Relaxed structures from a DFT study of interstitial H in amorphous Sn-Zn oxide (Sn:Zn = 1:1)

They can include metastable forms and reference structures, such as a clean host or a free molecule. Learned potentials proposed many of the starting structures, and made any amorphous part.

A periodic cell (HO93Sn31Zn31, charge +1), relaxed in HSE06:
156
Lattice="12.501 0 0 0 12.501 0 0 0 12.501" pbc="T T T"
Zn 2.735 0.473 0.235
Zn 5.092 3.045 0.2
O 1.329 11.626 0.18
Zn 10.514 9.352 0.339
O 5.763 1.102 0.378
O 10.267 3.894 0.374
Zn 1.187 9.637 0.351
O 1.233 7.027 0.722
Zn 4.664 10.688 0.667
O 11.137 0.484 0.777
Sn 11.833 2.572 0.848
O 8.159 5.542 0.771
O 3.355 2.251 0.885
Zn 2.308 3.918 0.902
Sn 7.277 12.484 1.128
Sn 8.483 3.519 1.169
O 8.614 1.529 1.328
O 0.428 4.186 1.259
H 4.448 6.042 1.325
O 4.563 7.003 1.326
O 2.769 9.313 1.502
O 11.952 9.974 1.519
O 10.745 6.69 1.613
Zn 6.785 6.868 1.626
O 6.362 10.715 1.607
Sn 0.218 12.012 1.751
O 3.793 12.114 1.774
O 0.837 1.465 1.86
Sn 0.038 5.968 2.049
O 7.945 8.315 1.96
O 8.838 11.496 2.003
O 5.312 3.22 2.242
Sn 2.725 7.448 2.222
Sn 4.632 1.298 2.424
O 2.614 5.406 2.384
Sn 9.965 0.629 2.576
O 10.988 2.39 2.702
Zn 9.419 7.436 2.932
Zn 3.044 10.664 2.897
O 6.5 0.643 2.981
Sn 7.663 9.983 2.991
O 8.246 3.854 3.106
O 0.882 7.419 3.236
O 1.418 11.558 3.339
O 6.391 6.037 3.386
Zn 11.297 9.78 3.382
O 11.406 11.899 3.403
Zn 0.416 2.256 3.589
O 11.702 5.076 3.605
Sn 6.246 4.125 3.699
O 9.507 9.284 3.824
Zn 9.799 4.542 4.093
O 3.252 8.086 4.083
Zn 2.927 4.818 4.22
O 3.966 1.218 4.308
O 9.3 1.008 4.402
O 4.266 10.697 4.362
O 6.629 8.749 4.503
O 1.46 3.507 4.62
O 9.138 6.404 4.567
O 7.686 11.211 4.655
Sn 7.371 0.705 4.902
O 6.563 2.587 4.917
O 4.636 4.424 4.959
Zn 7.208 6.805 5.034
O 0.049 9.6 5
Sn 0.382 11.731 5.028
Sn 1.299 7.834 5.184
O 0.165 1.241 5.275
Sn 0.138 4.875 5.345
Sn 4.725 8.947 5.28
Zn 8.473 9.649 5.589
O 10.765 3.889 5.701
O 1.984 5.918 5.689
Sn 3.927 12.209 5.687
Zn 10.598 1.084 5.837
Zn 4.523 2.591 5.834
O 12.149 6.817 5.857
Zn 10.237 6.867 6.099
O 2.058 11.467 6.16
O 5.87 0.125 6.262
O 5.143 7.397 6.443
O 2.563 8.632 6.521
O 11.532 11.78 6.519
Zn 1.372 2.211 6.596
Zn 7.336 3.334 6.624
O 7.332 5.4 6.64
O 8.157 1.519 6.677
O 9.842 8.694 6.668
O 3.242 1.356 6.804
Zn 5.209 5.357 6.847
Zn 11.399 9.833 6.805
O 4.608 10.442 6.89
O 0.431 4.018 7.146
O 5.47 3.432 7.303
O 7.471 9.667 7.27
O 10.685 1.675 7.724
Sn 10.863 3.738 7.701
Sn 2.191 10.18 7.743
Sn 6.396 11.237 7.662
Zn 1.862 5.401 7.78
O 10.169 5.747 7.829
Zn 3.955 7.686 7.964
O 0.342 9.63 8.116
Zn 12.042 0.26 8.326
O 8.855 3.523 8.276
O 3.823 5.826 8.368
Sn 8.218 5.489 8.548
Sn 8.986 8.91 8.522
Sn 8.717 1.468 8.632
O 1 1.638 8.64
O 7.976 12.081 8.577
Zn 2.983 1.164 8.806
O 10.14 10.593 8.76
O 2.463 3.731 9.018
O 7.857 7.359 8.974
O 2.73 11.658 8.985
Zn 5.672 3.026 9.109
O 3.309 9.092 9.068
O 0.913 6.365 9.24
Zn 11.426 6.335 9.312
O 10.725 8.174 9.407
O 5.53 11.53 9.426
O 11.582 4.011 9.516
O 6.511 4.844 9.458
O 7.053 1.809 9.76
Sn 11.767 9.861 9.882
O 12.431 11.746 9.893
O 4.399 1.839 10.027
Sn 0.78 3.18 10.028
O 7.935 9.707 10.109
O 9.783 0.72 10.205
Sn 3.426 5.007 10.222
Sn 3.932 10.604 10.204
Sn 8.919 11.408 10.335
O 8.825 5.442 10.671
Sn 5.806 0.594 10.818
O 3.076 6.824 11.004
Zn 7.831 8.136 11.146
Sn 1.055 6.866 11.185
O 0.569 8.869 11.17
Zn 11.526 0.262 11.253
O 1.827 4.437 11.418
Sn 6.925 5.143 11.38
O 11.713 6.108 11.356
O 10.496 10.683 11.434
O 0.044 2.046 11.526
O 4.834 4.625 11.567
O 4.112 12.064 11.558
O 7.434 12.062 11.63
O 4.566 9.482 11.679
O 6.432 7.02 11.859
Zn 4.588 7.617 11.859
O 9.483 7.961 12.102
O 7.052 3.394 12.302
Sn 9.973 6.041 12.294

A periodic cell (HO93Sn31Zn31, charge +1), relaxed in r2SCAN:
156
Lattice="12.501 0 0 0 12.501 0 0 0 12.501" pbc="T T T"
O 1.24 11.666 0.099
Zn 2.723 0.445 0.182
Zn 5.119 3.055 0.205
O 5.768 1.081 0.338
Zn 1.116 9.686 0.274
O 10.3 3.935 0.381
Zn 10.46 9.484 0.436
O 8.172 5.576 0.636
O 1.25 6.945 0.706
O 11.111 0.491 0.758
O 3.353 2.238 0.846
Sn 11.858 2.608 0.849
Zn 2.422 3.992 0.929
Zn 4.576 10.176 0.941
Sn 8.485 3.553 1.129
Sn 7.236 12.407 1.097
O 4.618 7.868 1.296
O 8.537 1.551 1.356
O 0.514 4.203 1.356
Zn 6.458 7.187 1.471
O 11.947 9.999 1.537
O 10.66 6.796 1.613
O 2.521 9.402 1.561
O 6.363 10.594 1.586
Sn 0.202 12.033 1.736
O 3.791 12.003 1.68
O 0.862 1.473 1.807
Sn 12.412 5.982 2.014
O 7.921 8.241 1.965
O 8.833 11.452 1.958
Sn 2.82 7.457 2.106
O 5.373 3.064 2.212
O 3.137 5.426 2.249
Sn 4.592 1.202 2.365
H 4.856 5.664 2.433
Sn 9.938 0.626 2.53
O 11.007 2.379 2.703
O 5.821 5.782 2.655
Zn 2.956 10.708 2.927
O 6.449 0.5 2.967
Zn 9.29 7.356 3.029
Sn 7.621 9.913 3.033
O 8.189 4.046 3.076
O 1.011 7.168 3.225
Zn 11.305 9.757 3.381
O 1.416 11.717 3.354
O 11.373 11.892 3.413
Zn 0.486 2.233 3.534
Sn 6.222 4.086 3.644
O 11.504 5.165 3.619
O 9.517 9.256 3.8
Zn 2.959 4.901 4.138
O 3.257 8.048 4.056
Zn 9.667 4.625 4.226
O 9.258 1.085 4.342
O 3.9 1.212 4.267
O 1.453 3.65 4.348
O 4.25 10.702 4.317
O 6.575 8.701 4.468
O 7.757 11.21 4.647
O 8.953 6.459 4.734
Sn 7.351 0.683 4.859
O 6.5 2.534 4.857
O 4.668 4.471 4.92
O 0.13 9.544 4.91
Sn 0.34 11.789 5.023
Sn 1.372 7.792 5.139
Sn 4.705 8.934 5.242
O 0.154 1.323 5.275
Sn 0.132 4.86 5.255
Zn 8.791 9.888 5.592
Zn 10.588 1.564 5.652
O 10.704 3.705 5.657
O 2.03 5.874 5.702
Sn 3.898 12.204 5.662
Zn 4.438 2.579 5.753
O 12.18 6.794 5.833
Zn 7.266 7.135 5.902
Zn 10.274 6.901 6.101
O 2.047 11.425 6.113
O 5.85 0.127 6.224
O 5.25 7.385 6.45
O 2.645 8.587 6.504
Zn 7.213 3.222 6.596
O 7.261 5.169 6.616
O 9.995 8.757 6.616
O 11.62 11.679 6.569
O 8.139 1.532 6.657
Zn 1.323 2.13 6.721
Zn 11.606 9.734 6.749
O 3.19 1.351 6.788
Zn 5.154 5.278 6.834
O 4.617 10.413 6.859
O 0.427 3.966 7.047
O 7.573 9.741 7.14
O 5.343 3.35 7.277
Sn 6.399 11.228 7.617
O 10.71 1.641 7.659
Sn 10.901 3.704 7.71
Zn 1.86 5.405 7.743
Sn 2.22 10.153 7.714
O 10.233 5.686 7.753
O 7.914 7.299 7.947
Zn 4.012 7.687 7.981
O 0.404 9.495 8.149
Zn 12.003 0.198 8.288
O 3.85 5.826 8.329
O 8.93 3.489 8.374
Sn 9.01 8.876 8.445
Sn 8.24 5.421 8.472
O 7.987 12.058 8.55
Sn 8.74 1.442 8.611
O 0.99 1.604 8.676
Zn 3.017 1.173 8.818
O 10.133 10.562 8.771
O 2.719 11.681 8.901
O 2.431 3.76 8.961
Zn 5.7 3.064 9.088
O 3.349 9.096 9.062
O 0.899 6.349 9.207
Zn 11.429 6.286 9.283
O 6.506 4.886 9.424
O 10.677 8.101 9.399
O 5.52 11.562 9.373
O 11.624 4.032 9.518
O 7.048 1.804 9.719
Sn 11.754 9.813 9.872
O 12.438 11.703 9.861
O 4.389 1.956 10
O 7.897 9.592 10.024
Sn 0.805 3.161 10.052
O 9.803 0.687 10.183
Sn 3.468 4.974 10.19
Sn 3.903 10.668 10.19
Sn 8.9 11.367 10.302
O 8.758 5.756 10.519
Sn 5.768 0.621 10.789
O 3.08 6.818 10.935
Zn 11.551 0.223 11.241
Sn 1.063 6.814 11.17
O 0.549 8.826 11.156
O 1.847 4.445 11.418
Sn 6.915 5.216 11.367
O 11.685 6.104 11.364
O 10.485 10.695 11.432
O 3.99 12.229 11.393
O 0.036 2.034 11.527
Zn 7.726 8.398 11.459
O 4.857 4.653 11.575
O 4.604 9.563 11.628
O 7.409 11.992 11.587
O 6.371 7.113 11.796
Zn 4.493 7.678 11.826
O 9.467 8.124 12.12
O 7.078 3.407 12.222
Sn 9.925 6.183 12.25

A periodic cell (HO93Sn31Zn31, charge +1), relaxed in HSE06:
156
Lattice="12.501 0 0 0 12.501 0 0 0 12.501" pbc="T T T"
O 1.252 11.682 0.137
Zn 2.765 0.417 0.175
Zn 5.119 3.041 0.195
O 5.783 1.071 0.31
Zn 1.102 9.712 0.302
O 10.29 3.926 0.381
Zn 10.448 9.518 0.424
O 8.182 5.569 0.627
O 1.229 6.943 0.716
O 11.104 0.5 0.767
O 3.366 2.208 0.875
Sn 11.841 2.615 0.85
Zn 2.401 3.961 0.938
Zn 4.596 10.181 0.918
Sn 8.485 3.557 1.128
Sn 7.245 12.416 1.084
O 4.6 7.856 1.299
O 8.534 1.56 1.355
O 0.491 4.207 1.362
Zn 6.441 7.184 1.486
O 11.932 10.037 1.536
O 10.659 6.763 1.626
O 2.513 9.386 1.573
O 6.381 10.609 1.578
O 3.821 11.989 1.681
Sn 0.193 12.066 1.742
O 0.834 1.499 1.814
Sn 12.413 5.977 2.03
O 7.895 8.247 1.987
O 8.83 11.473 1.955
Sn 2.812 7.453 2.111
O 5.383 3.038 2.207
O 3.122 5.431 2.256
Sn 4.604 1.187 2.365
H 4.842 5.649 2.434
Sn 9.93 0.635 2.528
O 5.804 5.755 2.648
O 10.986 2.384 2.694
Zn 2.938 10.715 2.917
O 6.459 0.503 2.954
Zn 9.278 7.372 3.035
Sn 7.614 9.927 3.029
O 8.176 4.056 3.064
O 1.014 7.161 3.23
Zn 11.305 9.793 3.385
O 1.406 11.736 3.351
O 11.378 11.92 3.415
Zn 0.459 2.26 3.541
Sn 6.214 4.067 3.628
O 11.518 5.166 3.637
O 9.511 9.277 3.784
O 3.254 8.038 4.06
Zn 9.668 4.636 4.224
Zn 2.961 4.908 4.152
O 9.254 1.08 4.337
O 3.928 1.187 4.261
O 4.221 10.691 4.322
O 1.44 3.668 4.36
O 6.561 8.736 4.457
O 7.758 11.22 4.633
O 8.959 6.467 4.745
Sn 7.354 0.683 4.848
O 6.522 2.534 4.848
O 4.679 4.45 4.913
O 0.146 9.55 4.903
Sn 0.355 11.802 5.023
Sn 1.376 7.793 5.133
Sn 4.704 8.935 5.228
O 0.158 1.324 5.277
Sn 0.136 4.876 5.269
Zn 10.583 1.581 5.649
Zn 8.785 9.887 5.581
O 10.702 3.717 5.672
O 2.023 5.886 5.713
Sn 3.904 12.191 5.656
Zn 4.46 2.56 5.755
O 12.188 6.804 5.828
Zn 7.266 7.124 5.925
Zn 10.279 6.906 6.117
O 2.056 11.424 6.116
O 5.857 0.109 6.206
O 5.25 7.391 6.43
O 2.633 8.595 6.496
Zn 7.217 3.222 6.593
O 7.267 5.17 6.643
O 10.004 8.77 6.613
O 11.646 11.677 6.56
O 8.139 1.526 6.652
Zn 1.326 2.138 6.723
Zn 11.626 9.734 6.741
O 3.197 1.334 6.771
O 4.634 10.408 6.84
Zn 5.161 5.26 6.859
O 0.418 3.975 7.045
O 7.581 9.741 7.139
O 5.354 3.337 7.283
Sn 6.406 11.222 7.596
O 10.706 1.648 7.66
Sn 10.903 3.702 7.716
Sn 2.219 10.147 7.709
Zn 1.851 5.41 7.764
O 10.24 5.678 7.77
O 7.952 7.295 7.95
Zn 4.02 7.682 7.96
O 0.41 9.517 8.162
Zn 12.005 0.203 8.283
O 8.939 3.486 8.375
O 3.854 5.83 8.362
Sn 9.025 8.884 8.433
Sn 8.255 5.419 8.482
O 7.981 12.059 8.533
Sn 8.735 1.441 8.599
O 1.004 1.609 8.683
Zn 3.024 1.15 8.802
O 10.128 10.57 8.762
O 2.731 11.656 8.898
O 2.413 3.784 8.97
O 3.359 9.096 9.041
Zn 5.709 3.057 9.101
O 0.9 6.36 9.248
Zn 11.426 6.292 9.298
O 6.54 4.875 9.427
O 10.685 8.127 9.396
O 5.541 11.536 9.356
O 11.646 4.026 9.507
O 7.057 1.785 9.716
Sn 11.743 9.838 9.868
O 12.419 11.716 9.868
O 4.404 1.914 9.982
O 7.918 9.579 10.012
Sn 0.807 3.15 10.06
O 9.78 0.681 10.162
Sn 3.426 4.981 10.213
Sn 3.93 10.652 10.165
Sn 8.887 11.366 10.277
O 8.76 5.77 10.527
Sn 5.782 0.601 10.772
O 3.04 6.796 10.989
Zn 11.512 0.25 11.233
Sn 1.03 6.874 11.187
O 0.526 8.86 11.169
O 1.869 4.354 11.436
Sn 6.921 5.212 11.362
O 11.675 6.121 11.373
Zn 7.743 8.37 11.435
O 10.461 10.7 11.408
O 4.023 12.194 11.378
O 12.498 2.049 11.527
O 4.862 4.627 11.527
O 4.569 9.544 11.615
O 7.416 11.983 11.577
O 6.372 7.096 11.794
Zn 4.492 7.662 11.833
O 7.078 3.425 12.233
O 9.465 8.118 12.152
Sn 9.923 6.187 12.265

A periodic cell (HO93Sn31Zn31, charge +1), relaxed in r2SCAN:
156
Lattice="12.501 0 0 0 12.501 0 0 0 12.501" pbc="T T T"
Zn 5.079 3.055 0.119
Zn 2.717 0.451 0.224
O 1.325 11.576 0.163
O 5.732 1.087 0.326
O 10.14 3.881 0.323
Zn 10.586 9.374 0.326
Zn 1.2 9.543 0.442
O 11.07 0.471 0.747
O 8.03 5.575 0.717
O 1.182 7.276 0.679
Zn 4.553 10.519 0.731
Sn 11.738 2.588 0.775
O 3.353 2.243 0.898
Zn 2.253 3.876 0.932
Sn 8.327 3.519 1.121
O 0.324 4.204 1.073
Sn 7.218 12.429 1.086
O 8.532 1.514 1.294
O 4.645 7.067 1.278
O 11.957 9.981 1.526
O 6.329 10.625 1.548
O 10.802 6.607 1.629
O 2.833 9.335 1.576
Sn 0.186 12.022 1.702
O 3.792 12.088 1.738
O 0.786 1.493 1.791
Zn 6.484 6.885 1.798
O 7.843 8.209 1.928
Sn 0.206 5.979 2.026
O 8.81 11.452 1.951
O 5.517 3.141 2.09
Sn 2.903 7.375 2.163
O 2.282 5.423 2.265
Sn 4.617 1.299 2.375
Sn 9.901 0.63 2.529
O 10.927 2.418 2.681
Zn 9.4 7.362 2.831
Sn 7.66 9.928 2.943
Zn 3.005 10.721 2.908
O 6.452 0.553 2.961
O 8.212 3.874 3.08
O 0.996 7.547 3.25
Zn 11.232 9.779 3.349
O 1.386 11.613 3.318
O 11.357 11.912 3.374
Zn 0.321 2.233 3.519
O 11.822 5.024 3.556
O 6.279 6.031 3.572
Sn 6.174 4.087 3.668
O 9.473 9.209 3.759
Zn 9.88 4.444 3.979
H 2.309 3.856 4.063
O 3.595 7.77 4.072
O 3.899 1.217 4.253
O 4.245 10.668 4.346
O 9.244 1.017 4.364
O 1.538 3.446 4.499
O 9.199 6.315 4.484
O 4.375 4.274 4.633
O 6.702 8.666 4.58
O 7.661 11.161 4.629
Sn 7.318 0.668 4.873
O 6.459 2.54 4.893
Zn 3.865 6.036 5.029
O 12.434 9.642 4.988
Sn 0.31 11.767 4.987
Zn 7.334 6.683 5.074
O 0.138 1.299 5.242
Sn 1.131 7.897 5.203
Sn 0.228 4.873 5.291
Sn 4.799 8.954 5.291
O 10.821 3.784 5.61
Zn 8.394 9.578 5.578
Sn 3.892 12.232 5.639
Zn 10.55 1.177 5.773
Zn 4.374 2.7 5.792
O 1.994 5.989 5.803
O 12.099 6.769 5.831
Zn 10.194 6.845 6.048
O 2.006 11.519 6.116
O 5.827 0.101 6.252
O 4.934 7.233 6.395
O 2.521 8.706 6.383
O 11.47 11.831 6.486
O 8.121 1.532 6.646
Zn 1.351 2.119 6.648
Zn 7.271 3.307 6.555
O 7.385 5.317 6.614
O 9.791 8.658 6.626
O 3.228 1.378 6.787
Zn 11.235 9.919 6.795
O 4.587 10.372 6.883
O 0.485 3.945 7.045
O 5.399 3.487 7.255
O 7.413 9.634 7.276
Zn 5.535 5.457 7.481
Sn 10.913 3.693 7.629
O 10.686 1.641 7.686
Sn 2.101 10.209 7.684
Sn 6.349 11.21 7.661
Zn 1.852 5.389 7.797
O 10.252 5.705 7.751
Zn 3.79 7.692 7.952
O 0.257 9.596 8.018
Zn 11.995 0.245 8.294
O 8.924 3.484 8.285
O 3.872 5.875 8.48
Sn 8.923 8.816 8.524
O 7.952 12.047 8.542
Sn 8.696 1.447 8.603
O 0.996 1.589 8.625
Sn 8.354 5.43 8.554
O 7.751 7.267 8.589
O 10.086 10.533 8.701
Zn 2.986 1.148 8.793
O 2.416 3.777 8.932
O 2.697 11.675 8.915
O 3.141 9.08 9.038
Zn 5.639 2.989 9.052
O 0.918 6.421 9.202
O 6.546 4.82 9.341
Zn 11.441 6.279 9.288
O 11.637 4.027 9.445
O 10.681 8.107 9.405
O 5.471 11.48 9.422
O 6.994 1.761 9.686
Sn 11.722 9.834 9.826
O 12.407 11.721 9.827
O 4.35 1.863 9.999
Sn 0.787 3.114 10.025
O 9.758 0.683 10.171
O 7.935 9.611 10.153
Sn 3.823 10.587 10.196
Sn 3.372 4.968 10.258
Sn 8.874 11.368 10.3
O 8.841 5.519 10.626
Sn 5.745 0.567 10.791
O 2.998 6.771 11.06
O 0.552 8.969 11.13
Zn 11.486 0.207 11.212
Sn 1.006 6.992 11.15
Sn 6.899 5.213 11.32
O 11.714 6.101 11.322
O 1.896 4.186 11.427
O 10.481 10.686 11.402
O 12.434 1.982 11.463
O 4.865 4.612 11.489
O 6.37 7.103 11.546
Zn 7.796 8.308 11.521
O 4.024 12.084 11.505
O 7.388 12.012 11.585
O 4.436 9.446 11.655
Zn 4.54 7.563 11.909
O 7.053 3.37 12.112
O 9.532 7.979 12.183
Sn 9.978 6.013 12.32

A periodic cell (HO93Sn31Zn31, charge +1), relaxed in HSE06:
156
Lattice="12.501 0 0 0 12.501 0 0 0 12.501" pbc="T T T"
Zn 5.08 3.049 0.128
Zn 2.748 0.43 0.217
O 1.328 11.591 0.191
O 5.743 1.083 0.302
O 10.154 3.875 0.318
Zn 10.576 9.393 0.306
Zn 1.185 9.562 0.454
O 8.069 5.57 0.704
O 1.155 7.281 0.685
Zn 4.578 10.517 0.706
O 11.072 0.481 0.756
Sn 11.739 2.593 0.779
O 3.357 2.221 0.917
Zn 2.241 3.858 0.941
Sn 8.356 3.53 1.119
O 0.316 4.205 1.086
Sn 7.225 12.447 1.077
O 8.533 1.526 1.298
O 4.618 7.069 1.28
O 11.941 10.011 1.52
O 6.347 10.649 1.543
O 10.801 6.596 1.632
O 2.825 9.327 1.575
Sn 0.181 12.043 1.708
O 3.819 12.08 1.734
O 0.765 1.505 1.803
Zn 6.435 6.929 1.852
O 8.806 11.476 1.949
Sn 0.203 5.979 2.028
O 7.814 8.222 1.953
O 5.483 3.13 2.108
Sn 2.885 7.382 2.165
O 2.268 5.441 2.256
Sn 4.618 1.288 2.378
Sn 9.899 0.641 2.525
O 10.913 2.42 2.669
Zn 9.385 7.371 2.826
O 6.458 0.568 2.949
Sn 7.667 9.952 2.933
Zn 3 10.727 2.893
O 8.203 3.883 3.067
O 1.002 7.546 3.26
Zn 11.229 9.814 3.349
O 1.377 11.616 3.315
O 11.362 11.938 3.375
Zn 0.293 2.239 3.533
O 11.831 5.048 3.566
O 6.283 6.003 3.582
Sn 6.17 4.069 3.663
O 9.468 9.229 3.735
Zn 9.871 4.478 3.987
H 2.283 3.859 4.071
O 3.611 7.763 4.058
O 3.92 1.19 4.25
O 9.238 1.001 4.358
O 4.219 10.653 4.353
O 1.512 3.46 4.505
O 9.189 6.337 4.494
O 6.686 8.676 4.58
O 7.654 11.166 4.609
O 4.397 4.27 4.655
Sn 7.316 0.667 4.861
O 6.486 2.542 4.891
Zn 3.852 6.031 5.028
O 12.443 9.652 4.983
Sn 0.328 11.769 4.988
Zn 7.318 6.671 5.087
O 0.146 1.286 5.247
Sn 1.121 7.899 5.2
Sn 0.219 4.889 5.301
Sn 4.792 8.947 5.278
O 10.823 3.846 5.624
Zn 8.379 9.571 5.563
Sn 3.898 12.217 5.633
Zn 10.534 1.101 5.787
Zn 4.395 2.688 5.803
O 1.98 5.998 5.804
O 12.101 6.781 5.836
Zn 10.196 6.845 6.062
O 2.016 11.512 6.119
O 5.833 0.077 6.233
O 4.928 7.237 6.385
O 2.504 8.71 6.364
O 11.483 11.827 6.475
O 8.122 1.511 6.644
Zn 1.354 2.126 6.646
Zn 7.279 3.302 6.565
O 7.387 5.319 6.639
O 9.792 8.669 6.619
O 3.234 1.358 6.772
Zn 11.253 9.913 6.793
O 4.603 10.362 6.867
O 0.48 3.949 7.039
O 5.415 3.465 7.274
O 7.427 9.644 7.275
Zn 5.539 5.43 7.514
Sn 10.914 3.691 7.626
Sn 6.355 11.205 7.646
O 10.682 1.647 7.677
Sn 2.112 10.196 7.675
Zn 1.833 5.394 7.812
O 10.253 5.698 7.769
Zn 3.825 7.683 7.954
O 0.27 9.622 8.029
Zn 11.999 0.256 8.296
O 8.928 3.479 8.274
O 3.881 5.874 8.512
Sn 8.938 8.828 8.509
O 7.941 12.051 8.537
Sn 8.691 1.446 8.595
O 1.009 1.593 8.633
Sn 8.364 5.427 8.563
O 7.795 7.269 8.602
O 10.086 10.542 8.694
Zn 2.991 1.118 8.779
O 2.397 3.799 8.945
O 2.704 11.645 8.915
O 3.166 9.081 9.017
Zn 5.652 2.981 9.079
O 0.914 6.432 9.229
Zn 11.437 6.293 9.295
O 11.652 4.013 9.429
O 6.575 4.813 9.351
O 10.691 8.136 9.396
O 5.484 11.466 9.405
O 7.011 1.751 9.7
Sn 11.718 9.855 9.821
O 12.391 11.732 9.834
O 4.367 1.817 9.98
Sn 0.785 3.105 10.027
O 9.744 0.677 10.148
O 7.951 9.612 10.134
Sn 3.85 10.574 10.176
Sn 3.346 4.968 10.275
Sn 8.866 11.369 10.28
O 8.844 5.516 10.628
Sn 5.759 0.549 10.78
O 2.963 6.743 11.099
O 0.53 8.982 11.134
Zn 11.46 0.226 11.211
Sn 0.983 7.018 11.162
Sn 6.91 5.204 11.323
O 11.705 6.115 11.326
O 1.908 4.122 11.433
O 4.871 4.575 11.442
O 10.463 10.692 11.379
O 12.411 1.998 11.464
O 6.368 7.078 11.54
Zn 7.804 8.278 11.47
O 4.053 12.053 11.493
O 4.426 9.432 11.636
O 7.397 12.008 11.58
Zn 4.536 7.549 11.906
O 7.05 3.392 12.148
O 9.522 7.975 12.199
Sn 9.977 6.018 12.326

A periodic cell (HO93Sn31Zn31, charge -1), relaxed in r2SCAN:
156
Lattice="12.501 0 0 0 12.501 0 0 0 12.501" pbc="T T T"
O 1.284 11.71 0.148
Zn 2.787 0.383 0.181
Zn 5.125 3.063 0.197
O 5.8 1.069 0.343
O 10.229 3.881 0.298
Zn 10.532 9.475 0.444
Zn 1.164 9.737 0.367
O 8.122 5.534 0.739
Zn 4.613 10.52 0.726
O 11.15 0.52 0.768
O 3.437 2.085 0.818
Sn 11.821 2.65 0.832
Zn 2.272 3.689 0.826
O 1.274 7.019 0.804
Sn 8.447 3.496 1.138
Sn 7.279 12.404 1.09
O 8.587 1.49 1.291
O 0.448 4.261 1.29
O 4.529 7.09 1.397
O 2.748 9.412 1.463
O 11.996 10.072 1.524
O 6.376 10.611 1.557
O 10.699 6.511 1.712
Zn 6.465 6.924 1.729
O 3.815 12.015 1.758
Sn 0.243 12.1 1.79
O 0.842 1.583 1.871
H 3.342 4.405 1.885
O 7.854 8.222 1.93
O 8.863 11.422 1.942
O 5.5 3.099 2.177
Sn 0.064 6.036 2.247
Sn 2.791 7.52 2.179
Sn 4.661 1.222 2.373
Sn 9.958 0.618 2.538
O 10.934 2.441 2.681
Zn 9.33 7.341 2.894
O 6.497 0.511 2.966
Sn 7.678 9.915 2.986
Zn 3.012 10.658 2.966
O 8.282 3.841 3.085
O 1.931 5.972 3.221
O 0.339 7.887 3.259
Zn 11.504 9.395 3.369
O 1.445 11.648 3.385
O 11.422 11.981 3.398
Zn 3.086 4.393 3.536
O 6.426 6.021 3.458
Zn 0.321 2.38 3.607
Sn 6.298 4.093 3.681
O 11.79 4.933 3.788
O 9.562 9.215 3.756
O 3.127 8.323 4.023
Zn 9.841 4.47 4.145
O 9.247 0.97 4.342
O 3.957 1.23 4.262
O 4.317 10.754 4.363
O 6.597 8.713 4.48
O 1.68 3.455 4.558
O 9.17 6.362 4.574
O 7.717 11.147 4.661
O 4.568 4.369 4.777
Sn 7.355 0.653 4.883
O 6.549 2.534 4.9
Sn 0.29 11.815 5.036
Zn 7.234 6.791 5.083
Sn 1.304 7.953 5.123
O 0.051 9.714 5.122
O 0.105 1.337 5.274
Sn 0.6 5.008 5.292
Sn 4.702 8.979 5.297
Zn 8.606 9.652 5.577
O 10.252 3.448 5.716
Sn 3.897 12.249 5.676
Zn 10.474 1.438 5.779
Zn 4.453 2.644 5.765
O 12.241 6.828 5.843
O 2.154 6.095 5.981
Zn 10.332 6.872 6.026
O 2.026 11.542 6.178
O 5.854 0.129 6.255
O 5.13 7.374 6.406
O 2.62 8.732 6.468
Zn 1.36 2.211 6.584
Zn 7.362 3.289 6.573
O 7.29 5.324 6.553
O 11.524 11.826 6.59
O 8.158 1.465 6.679
O 9.904 8.669 6.674
O 3.236 1.398 6.795
Zn 5.163 5.359 6.796
Zn 11.384 9.896 6.844
O 0.28 3.933 6.929
O 4.633 10.421 6.914
O 5.432 3.451 7.242
O 7.539 9.683 7.237
Sn 10.819 3.746 7.599
Sn 6.422 11.227 7.629
O 10.169 5.745 7.735
Sn 2.164 10.2 7.734
O 10.685 1.668 7.812
Zn 1.949 5.702 7.872
Zn 4.1 7.738 8.002
O 0.337 9.582 8.149
Zn 12.025 0.263 8.306
O 8.829 3.514 8.316
Sn 8.199 5.469 8.472
O 3.977 5.898 8.467
Sn 8.975 8.813 8.544
Sn 8.738 1.452 8.645
O 1.035 1.636 8.626
O 7.716 7.331 8.624
O 7.992 12.052 8.588
Zn 2.992 1.126 8.788
O 10.121 10.527 8.768
O 2.341 3.938 8.864
O 2.741 11.65 8.996
Zn 5.673 3.049 9.058
O 3.273 9.056 9.069
Zn 11.403 6.255 9.332
O 0.88 6.473 9.291
O 11.605 4.099 9.413
O 6.539 4.816 9.45
O 5.544 11.505 9.402
O 10.705 8.102 9.468
O 7.014 1.785 9.704
Sn 11.749 9.842 9.898
O 12.41 11.751 9.88
O 4.367 1.869 9.979
Sn 0.767 3.182 9.969
Sn 3.451 4.954 10.227
O 7.965 9.591 10.186
Sn 3.962 10.549 10.195
O 9.752 0.695 10.26
Sn 8.907 11.36 10.329
O 8.847 5.609 10.626
Sn 5.789 0.591 10.794
O 3.027 6.746 11.067
Sn 1.035 6.94 11.244
O 0.571 8.924 11.215
Zn 11.519 0.274 11.255
O 1.936 4.159 11.403
Sn 6.955 5.199 11.373
O 11.741 6.082 11.405
O 10.499 10.689 11.449
O 12.46 2.085 11.48
O 4.884 4.617 11.55
O 4.13 12.027 11.522
Zn 7.813 8.317 11.579
O 7.407 11.988 11.592
O 4.58 9.406 11.667
O 6.408 7.071 11.854
Zn 4.522 7.526 11.985
O 7.087 3.366 12.192
Sn 9.978 6.042 12.333
O 9.57 8.023 12.252
